Computed values

adsorbed OH on Si(111):Cl with every surface Si site bearing one Cl (associative (non-dissociative) adsorption at 0.87 nm⁻²) was studied in RPBE-D3//r²SCAN+rVV10 (remark: not checked against measurements), where its adsorption energy (negative if bound) equals -1.56 eV.
Within HSE06-D3//r²SCAN+rVV10, SiMe2(NMe2)2 adsorbed on bare amorphous InGaZnO4 (associative (non-dissociative) adsorption at 0.86 nm⁻²) (remark: not checked against measurements; one small patch, and a learned potential made the glass) is found to have an adsorption energy (negative if bound) of -2.11 eV.